Calculated properties

r2SCAN run on ZrPd₃ (Pm3̄m) finished: reflectance (450 nm) = 70 %, reflectance (550 nm) = 63 %, reflectance (633 nm) = 59 %, reflectance (650 nm) = 58 %
r2SCAN run on Zr₆C₃ON₂ (C2/m) finished: interband ε2 (0.5 eV) = 59, interband ε2 (0.75 eV) = 44, interband ε2 (1 eV) = 20, interband ε2 (1.25 eV) = 11, interband ε2 (1.5 eV) = 9.2, interband ε2 (2 eV) = 4.6
r2SCAN run on ScFePd₆ (Fm3̄m) finished: wavelength (dip in reflectance) = 720 nm, reflectance (dip in reflectance) = 55 %
HSE06 run on MgCo2(PO4)2F2 (P-1) finished: theoretical least direct gap = 2.44 eV
HSE06 run on Nd₂NF₃ (C2/m) (remark: 4f levels left out) finished: theoretical least direct gap = 4.28 eV
r2SCAN run on TaCo₃Ga₂ (P3̄m1) finished: elastic constant (C11) = 349 GPa, elastic constant (C12) = 156 GPa, elastic constant (C13) = 117 GPa, elastic constant (C33) = 359 GPa, elastic constant (C44) = 90.2 GPa, elastic constant (C14) = -26.3 GPa
r2SCAN+rVV10 run on Ba3P2S8 (P21/c) finished: elastic constant (C46) = -2.1 GPa
r2SCAN run on V₃CrIr₄ (Cmmm) finished: log moment slope with log volume = 3.70, hydrostatic bulk modulus = 259 GPa
r2SCAN run on Pt₆CuGa₂ (P4₂/mnm) finished: states at the Fermi level = 0.61 per eV per atom
r2SCAN shifted to the HSE06 gap with spin–orbit coupling run on RbTlCl₂ (P4/mmm) finished: refractive index at long wavelengths = 2.00, electronic permittivity = 3.99, refractive index at 589 nm = 2.08, birefringence at long wavelengths = 0.004, birefringence at 589 nm = 0.005, Abbe number = 16
r2SCAN run on BaLaZn₂Ge₂ (P3̄m1) finished: states at the Fermi level = 0.53 per eV per atom
r2SCAN run on ZrGeAs (P4/nmm) finished: volume = 18.9 Å³/atom
HSE06 run on Cu₃Fe₂(SeO₃)₆ (P2₁/c) finished: sizes of the largest moments within atomic spheres (Fe) = 4.05 μB, sizes of the largest moments within atomic spheres (Cu) = 0.77 μB
r2SCAN run on Y₁₂InAl₇ (I4/mcm) finished: formation energy = -0.43 eV/atom
r2SCAN with spin–orbit coupling run on K₃SbSe₄ (potassium tetraselenoantimonate) (R3c) finished: valence spin splitting = 7 meV, valence spin splitting coefficient α = 0.13 eV Å, conduction spin splitting = 0.00 meV
r2SCAN run on Rh₂In₂Ga (P4/mbm) finished: states at the Fermi level = 0.51 per eV per atom
r2SCAN run on Zr₂Co₂Pt (P4/mbm) finished: shear modulus = 61.8 GPa, Young's modulus = 165 GPa, Poisson ratio = 0.33, density = 10.4 g/cm³, hydrostatic bulk modulus = 161 GPa, universal anisotropy index = 0.32
r2SCAN run on MnPd2Sn4 (R-3m) finished: mean Bader basin volume (Mn) = 14.7 Å³, mean Bader basin volume (Pd) = 20.8 Å³, mean Bader basin volume (Sn) = 23.8 Å³
r2SCAN run on NbNi₄In (Cmcm) finished: mean Bader basin volume (Nb) = 12.9 Å³, mean Bader basin volume (Ni) = 12.6 Å³, mean Bader basin volume (In) = 18.4 Å³
r2SCAN+rVV10 run on Rb₅AmO₄ (Pmmn) finished: volume = 24.9 Å³/atom
r2SCAN run on Na2MnNp2S6 (C2/m) finished: field gradient Vzz (Na) = -0.26 ×10²¹ V/m², field gradient's asymmetry (Na) = 0.29, quadrupole coupling size (Na) = 0.659 MHz, highest NQR line (Na) = 0.334 MHz, field gradient Vzz (Mn) = -3.23 ×10²¹ V/m², field gradient's asymmetry (Mn) = 0.42
r2SCAN+U run on Cs₂TiF₅ (Pmmm) finished: electron effective mass = 17.00 m_e
r2SCAN+rVV10 run on K₃WS₄ (Pnma) finished: cohesive energy with spin-orbit coupling = 4.03 eV/atom
r2SCAN+rVV10 shifted to the HSE06 gap run on Sr₂GeSe₂S₂ (P2₁/m) finished: theoretical onset above band gap = 0.43 eV, onset of direct absorption at 10 per μm = 3.64 eV, direct absorption at 589 nm = 0.00 per μm, efficiency of an ideal solar cell 0.5 μm thick by direct absorption = 6.5 %
r2SCAN+U+rVV10 run on Na₂SrVCl₆ (R3) finished: site moments (V) = 2.52 μB
r2SCAN+rVV10 run on AcH₂Br (P3̄m1) finished: mean Bader charge (Ac) = 2.06 e, mean Bader charge (H) = -0.67 e, mean Bader charge (Br) = -0.71 e
r2SCAN+U run on Cs2Ni3PuF12 (C2/m) finished: sizes of spin moments (with spin-orbit coupling, Ni) = 1.74 μB, sizes of spin moments (with spin-orbit coupling, Pu) = 3.37 μB, net spin moment (with spin-orbit coupling) = 1.86 μB per formula unit
r2SCAN run on BaSn₂O₃ (Pnn2) finished: electron effective mass = 0.47 m_e
r2SCAN+U shifted to the HSE06 gap run on V4O3F9 (C2) finished: refractive index at 589 nm (at 9° from c) = 1.45, refractive index at 589 nm (along b) = 2.15, refractive index at 589 nm (nearly perpendicular to the bc plane) = 2.23
r2SCAN run on YHfRh₂ (P4/mmm) finished: states at the Fermi level = 0.64 per eV per atom
r2SCAN run on Ca₃Mn₄Ge₄ (I4̄3m) finished: theoretical band gap = 0.00 eV
r2SCAN run on Ag2BiF6 (C2/m) finished: site moments (Ag) = 0.32 μB